Simulation summary

PbCd₃Se₂S₂ [C2, monoclinic] by PBEsol → compression modulus 35 GPa
ZrIn₂Ga [I4/mmm, tetragonal] by HSE06 → compression modulus 93 GPa
W₂Rh [Fd3̄m, cubic] by HSE06 → compression modulus 265 GPa
Sc2NbB6 [P6/mmm] by PBEsol → compression modulus 236 GPa
Ta₂S₅ [C2/c, monoclinic] by SevenNet-l3i5+D3(BJ) (machine-learned potential) → compression modulus 63 GPa
ZrCuGeSi [P4/nmm, tetragonal] by HSE06 → compression modulus 131 GPa
LiCaAs [P6₃/mmc, hexagonal] by PET-OMat-S (machine-learned potential) → compression modulus 45 GPa
LiYTe2 [I41/amd] by HSEsol+SOC → compression modulus 42 GPa
PtTlF₆ [C2/m, monoclinic] by rVV10 (remark: doubtful: it relaxed to a cell whose proportions differ from the given one's by over 8%) → compression modulus 42 GPa
Cd₂Be₃S₃Se₂ [R3m, rhombohedral] by PBEsol → compression modulus 68 GPa
ZrTa₂Ga₄ [I4/mmm, tetragonal] by MACE-MPA-0 (machine-learned potential) → compression modulus 143 GPa
HfPtPd2 [P4/mmm] by PBEsol → compression modulus 222 GPa
Ga4P3Bi [R3m] by PET-OMAD-S (machine-learned potential) → compression modulus 66 GPa
magnesium germanium phosphide [I4̄2d, tetragonal] by PBEsol → compression modulus 69 GPa
SnPbZn2SeTe3 [Pm] by PBEsol → compression modulus 39 GPa
2H-AuAlO₂ [P6₃/mmc, hexagonal] by PET-OMAD-S (machine-learned potential) → compression modulus 186 GPa
Y₂MoAl₃ [R3̄m, rhombohedral] by PBEsol → compression modulus 99 GPa
In₄LaY [F4̄3m, cubic] by WC → compression modulus 65 GPa
Rh₂ZnAl [P4/mmm, tetragonal] by HSE06 → compression modulus 201 GPa
B₅N₂P₂As [I4̄m2, tetragonal] by GFN1-xTB (tight binding) → compression modulus 210 GPa
LiIrS₂ [P3̄m1, trigonal] by PBEsol → compression modulus 80 GPa
SrScPt2Ga4 [Amm2] by PBEsol → compression modulus 94 GPa
ordered ZrSe₀.₇₅S₁.₂₅ [Cm, monoclinic] by rVV10 → compression modulus 37 GPa
Co₄Ti₃Ni [Im3̄m, cubic] by EAM (force field) → compression modulus 135 GPa
InAl₄P₃As₂ [R3m, rhombohedral] by GFN1-xTB (tight binding) → compression modulus 67 GPa
LaCuHfS4 [Imma] by PET-OMAD-S (machine-learned potential) → compression modulus 64 GPa
TiMnRhSn [F4̄3m, cubic] by HISS → compression modulus 208 GPa
Re2CoGa [F-43m] by PBEsol → compression modulus 277 GPa
BiSbIn₂O₆ [R3, rhombohedral] by BEEF-vdW → compression modulus 48 GPa
Ag₄Sn₂S₂Te₃Se [P1, triclinic] by PET-OMat-S (machine-learned potential) → compression modulus 40 GPa
La₂Rh₂AlSi [P4mm, tetragonal] by PET-OMat-S (machine-learned potential) → compression modulus 61 GPa
Ba6MgZnO8 [R32] by MACE-MPA-0 (machine-learned potential) → compression modulus 67 GPa